Simulation summary

1. bare W(110), reaction Hf(MeCp)2Me2 → C14H19Hf* + H* (by C-H scission; Hf(MeCp)2Me2 = dimethylbis(methylcyclopentadienyl)hafnium) at a full inhibitor layer of bis(dimethylamino)dimethylsilane (bound by SiMe2(NMe2)2 → SiC4H12N* + C2H6N*; 1.3 per nm²), less one molecule per cell,, 1.48 nm² cell, gas at 10 Pa: transition-state theory on r2SCAN+rVV10 (remark: not checked against measurements; a higher saddle may lie on the way; with estimated vibrations) log10 of the net rate per site in s⁻¹, ignoring competing reactions (150 °C) 4.1, log10 of the net rate per site in s⁻¹, ignoring competing reactions (250 °C) 4.1, log10 of the net rate per site in s⁻¹, ignoring competing reactions (350 °C) 4.0
2. amorphous SiO2 with 4.1 OH per nm², tricarbonyl(trimethylenemethane)ruthenium adsorbed on a full inhibitor layer of phenol (bound by phenol + OH* → C6H5O* + H2O; 4.1 per nm²), less one molecule per cell,, 1.45 nm² cell: transition-state theory on r2SCAN+rVV10 (remark: not checked against measurements; one patch of a glass that a learned potential made; the slab has a lower form; with estimated vibrations) Arrhenius activation energy of molecular desorption (250 °C) 0.52 eV, log10 of the prefactor of molecular desorption in s⁻¹ (250 °C) 17.6, log10 of the rate constant of molecular desorption in s⁻¹ (150 °C) 11.4, log10 of the rate constant of molecular desorption in s⁻¹ (250 °C) 12.6
3. clean Ru(0001) surface, reaction SiH2(NEt2)2 → SiH(NEt2)2* + H* (SiH2(NEt2)2 = bis(diethylamino)silane) at a full inhibitor layer of butanethiol (bound by BuSH → C4H9S* + ½ H2; 5.7 per nm²), less one molecule per cell,, in-plane cell area 1.57 nm², pressure of the gas 10 Pa: transition-state theory on r2SCAN+rVV10 (remark: not checked against measurements; an unconfirmed saddle; assumes that the H is carried off; with estimated vibrations) log10 of the net rate per site in s⁻¹, ignoring competing reactions (150 °C) -6.3, log10 of the net rate per site in s⁻¹, ignoring competing reactions (250 °C) -5.8, log10 of the net rate per site in s⁻¹, ignoring competing reactions (350 °C) -5.4
4. amorphous Al2O3 surface bearing 7.2 OH groups per nm², reaction O-H* + MoCl5 → O-MoCl4* + HCl at a full inhibitor layer of 1,2-ethanedithiol (bound by ethanedithiol + OH* → C2H5S2* + H2O; 2.7 per nm²), supercell area of 1.11 nm²: optB88-vdW//r2SCAN+rVV10 (remark: not checked against measurements; one patch of a glass that a learned potential made; the slab has a lower form) reaction energy (from the separated reactants to the adsorbed products) 0.02 eV
5. amorphous HfO2 with 6.7 OH per nm², reaction O-H* + Y(MeCp)3 → O-Y(MeCp)2* + MeCpH (Y(MeCp)3 = tris(methylcyclopentadienyl)yttrium) at a full inhibitor layer of butanethiol (bound by BuSH + OH* → C4H9S* + H2O; 3.3 per nm²), 1.19 nm² cell: HSE06-D3(BJ)//r2SCAN+rVV10 (remark: not checked against measurements; a spectator ligand has slipped on or left its metal; a surface atom is drawn up, over an unknown barrier; an unconfirmed saddle; crowded by its periodic images; one patch of a glass that a learned potential made) activation barrier (from the adsorbed state) 2.23 eV
6. clean Cu(111) surface, reaction HfCl4 → HfCl3* + Cl* at a full inhibitor layer of CF3C2H4SH (bound by CF3C2H4SH → C3H4SF3* + ½ H2; 6.1 per nm²), less one molecule per cell,, in-plane cell area 1.48 nm², pressure of the gas 10 Pa: transition-state theory on optB88-vdW//r2SCAN+rVV10 (remark: not checked against measurements; the inhibitors move aside, over an unknown barrier; the product can fall back, so it assumes a further step that takes 1 s; the reference layer relaxed to a lower form; the top may be a constrained point on the way into the layer; with estimated vibrations) log10 of the net rate per site in s⁻¹, ignoring competing reactions (150 °C) -25.9, log10 of the net rate per site in s⁻¹, ignoring competing reactions (250 °C) -23.3, log10 of the net rate per site in s⁻¹, ignoring competing reactions (350 °C) -21.4
7. Cu2O(100) with 5.6 bridging OH per nm² (a model of copper's native oxide), carrying the product of O-H* + Ru(EtCp)(NC4H4) → O-Ru(EtCp)* + pyrrole, H2 adsorbed, supercell area of 1.43 nm²: transition-state theory on r2SCAN+rVV10 (remark: not checked against measurements; the precursor's own reaction is doubtful) Arrhenius activation energy of molecular desorption (250 °C) 0.03 eV, log10 of the prefactor of molecular desorption in s⁻¹ (250 °C) 13.2, log10 of the rate constant of molecular desorption in s⁻¹ (150 °C) 12.8, log10 of the rate constant of molecular desorption in s⁻¹ (250 °C) 12.9, log10 of the rate constant of molecular desorption in s⁻¹ (350 °C) 12.9, log10 of the rate constant of molecular desorption in s⁻¹ (450 °C) 12.9
8. amorphous Ta2O5 surface bearing 4.7 OH groups per nm², reaction C2H5O* + H2O → EtOH + OH* at a full inhibitor layer of ethanol (bound by EtOH + OH* → C2H5O* + H2O; 4.7 per nm²), in-plane cell area 1.27 nm², pressure of the gas 10 Pa: transition-state theory on r2SCAN+rVV10 (remark: this method missed its lab check on layers' densities and losses; one patch of a glass that a learned potential made; the loss may only thin the layer; the slab has a lower form) log10 of the net rate per site in s⁻¹, ignoring competing reactions (150 °C) 1.2, log10 of the net rate per site in s⁻¹, ignoring competing reactions (250 °C) 1.2, log10 of the net rate per site in s⁻¹, ignoring competing reactions (350 °C) 1.1, log10 of the net rate per site in s⁻¹, ignoring competing reactions (450 °C) 1.1
9. hydroxylated wurtzite ZnO(0001), with 5.6 bridging OH per nm², reaction O-H* + HfCl4 → O-HfCl3* + HCl at a full inhibitor layer of butanethiol (bound by BuSH + OH* → C4H9S* + H2O; 5.5 per nm²), less one molecule per cell,, 1.44 nm² cell: HSE06-D3(BJ)//r2SCAN+rVV10 (remark: not checked against measurements; other bonds change too; the polar slab has an unscreened field) reaction energy (from the separated reactants to the separated products) -0.23 eV
10. bare TiC(100) vs. amorphous SiO2 (4.1 OH nm⁻²), initial uptake of tetrakis(ethylmethylamido)hafnium with no inhibitor, P_prec = 10 Pa: transition-state theory on r2SCAN+rVV10 (no better than guessing on published processes) (remark: this method missed its lab check on sticking probabilities; first steps on ideal surfaces, not a film's selectivity; one patch of a glass that a learned potential made; the slab has a lower form; this approach missed its lab check on selectivity; uptake on SiO2 may be too high; uptake on TiC(100) may be too high) log10 of the uptake rate on TiC(100) over that on SiO2 (150 °C) 0.0
11. clean NiSi(010) (Pnma setting, b the shortest axis), reaction MoO2Cl2 → MoOCl2* + O*, supercell area of 1.13 nm²: optB88-vdW//r2SCAN+rVV10 (remark: r2SCAN+rVV10 missed its lab check on barriers; a structure isn't fully relaxed; includes a rearrangement of the surface; other bonds change too; the adsorbed molecule has a nearly broken bond; the slab has a lower form) activation barrier (from the adsorbed state) 1.45 eV
12. amorphous WO3 with 4.1 OH per nm² (a model of tungsten's native oxide), carrying the product of O-H* + Ru(tmm)(CO)3 → O-Ru(CO)3(tmm·H)*, H2 adsorbed, supercell area of 1.46 nm²: ωB97M-V//r2SCAN+rVV10 (remark: not checked against measurements; one patch of a glass that a learned potential made) molecular adsorption energy (negative if bound) -0.09 eV
13. NH2/H-terminated Si(100)-(2×1) (one of each per dimer, all NH2 on the same side of the dimer row), reaction N-H* + MoO2Cl2 → N-MoO2Cl* + HCl, supercell area of 1.18 nm²: rev-vdW-DF2//r2SCAN+rVV10 (remark: r2SCAN+rVV10 missed its lab check on barriers) activation barrier (from the adsorbed state) 0.48 eV, transition-state energy (relative to the separated reactants) -0.60 eV
14. hydroxylated m-ZrO2(-111) slab carrying 4.5 bridging OH per nm², reaction O-H* + Mo(cht)(CO)3 → O-Mo(CO)3(cht·H)* (Mo(cht)(CO)3 = tricarbonyl(cycloheptatriene)molybdenum), supercell area of 1.33 nm²: optB88-vdW//r2SCAN+rVV10 (remark: r2SCAN+rVV10 missed its lab check on barriers; a lower, reacted state exists; includes a rearrangement of the surface) activation barrier (from the adsorbed state) 0.62 eV
15. clean Mo(110) surface, reaction CHO2* + H2 → HCOOH + H* at a full inhibitor layer of HCOOH (bound by HCOOH → CHO2* + ½ H2; 7.2 per nm²), in-plane cell area 1.54 nm², pressure of the gas 10 Pa: transition-state theory on optB88-vdW//r2SCAN+rVV10 (remark: r2SCAN+rVV10 missed its lab check on layers' densities and losses; a lower path may exist; the saddle may be that of another motion) Arrhenius activation energy of the reaction from the adsorbed state (250 °C) 1.61 eV, log10 of the rate constant of the reaction from the adsorbed state in s⁻¹ (250 °C) -4.2, log10 of the reverse rate constant in s⁻¹ (250 °C) 5.3, log10 of the reaction probability per collision (250 °C) -17.0
16. amorphous RuO2 film on Ru(0001) bearing 3.8 OH/nm² (model of the native oxide on Ru), bis(tert-butylimido)bis(dimethylamido)molybdenum adsorbed, supercell area of 1.57 nm²: rev-vdW-DF2//r2SCAN+rVV10 (remark: not checked against measurements; includes a change of the surface's moments; its electronic state is in doubt; one patch of a glass that a learned potential made) molecular adsorption energy (negative if bound) -2.71 eV
17. bare TaN(100) (cubic, distorted), reaction HfCpCl3 → C5H4Cl3Hf* + H* (by C-H scission, on the surface's metal atoms; HfCpCl3 = trichloro(cyclopentadienyl)hafnium), supercell area of 1.54 nm²: optB88-vdW//r2SCAN+rVV10 (remark: r2SCAN+rVV10 missed its lab check on barriers; its electronic state is in doubt; the ideal slab's distortion is peculiar to this cell) activation barrier (from the adsorbed state) 1.19 eV
18. 2×1 reconstruction of the Si0.5Ge0.5 (100) surface terminated with one hydrogen per dimerized atom, reaction Si-H* + GeCl4 → Si-GeCl3* + HCl, supercell area of 1.22 nm²: rev-vdW-DF2//r2SCAN+rVV10 (remark: not checked against measurements; one random arrangement of the alloy; other bonds change too) reaction energy (from the separated reactants to the adsorbed products) -0.49 eV, reaction energy (from the separated reactants to the separated products) -0.38 eV, desorption energy of the gaseous product 0.12 eV
19. clean TiN(100), reaction [C11H19O2]* + Mo(CO)6 → [C11H19O2]Mo(CO)5* + CO at a full inhibitor layer of 2,2,6,6-tetramethyl-3,5-heptanedione (enol) (bound by Hthd → C11H19O2* + ½ H2; 1.7 per nm²), less one molecule per cell,, in-plane cell area 1.78 nm², pressure of the gas 10 Pa: transition-state theory on rev-vdW-DF2//r2SCAN+rVV10 (remark: not checked against measurements; a lower path may exist; from a constrained structure, not a true saddle; its electronic state is in doubt; with estimated vibrations) Arrhenius activation energy of the reaction from the adsorbed state (250 °C) 3.87 eV, log10 of the rate constant of the reaction from the adsorbed state in s⁻¹ (250 °C) -24.2, log10 of the reaction probability per collision (250 °C) -32.8
20. amorphous MoO3 with 4.1 × 10¹⁴ OH/cm² (model of Mo native oxide), dicarbonyl(methylcyclopentadienyl)(nitrosyl)molybdenum adsorbed, supercell area of 1.46 nm²: transition-state theory on optB88-vdW//r2SCAN+rVV10 (remark: not checked against measurements; one patch of a glass that a learned potential made) Arrhenius activation energy of molecular desorption (250 °C) 1.17 eV, log10 of the rate constant of molecular desorption in s⁻¹ (150 °C) 4.5, log10 of the rate constant of molecular desorption in s⁻¹ (250 °C) 7.2, log10 of the rate constant of molecular desorption in s⁻¹ (350 °C) 9.0, log10 of the rate constant of molecular desorption in s⁻¹ (450 °C) 10.2
21. native cobalt oxide, modelled as wurtzite CoO(0001) with 5.7 bridging OH/nm², reaction O-H* + Hf(NMe2)4 → O-Hf(NMe2)3* + HNMe2 (Hf(NMe2)4 = tetrakis(dimethylamido)hafnium) at a full inhibitor layer of bis(dimethylamino)dimethylsilane (bound by SiMe2(NMe2)2 + H* → SiC4H12N* + C2H7N; 2.8 per nm²), supercell area of 1.40 nm²: HSE06-D3(BJ)//r2SCAN+rVV10 (remark: not checked against measurements; from a constrained structure, not a true saddle) transition-state energy (relative to the separated reactants) 5.14 eV, activation barrier (from the adsorbed state) 5.81 eV
22. hydroxylated hexagonal La2O3(0001), with 10.0 OH per nm², MoO2Cl2 adsorbed on a full inhibitor layer of aniline (bound by aniline + OH* → C6H6N* + H2O; 3.3 per nm²), less one molecule per cell,, 1.20 nm² cell, gas at 10 Pa: transition-state theory on HSE06-D3(BJ)//r2SCAN+rVV10 (remark: not checked against measurements; the slab has a lower form; the surface has many forms, and lower ones may exist; with estimated vibrations) log10 of the equilibrium fractional coverage by the intact molecule, ignoring reactions (400 °C) -2.3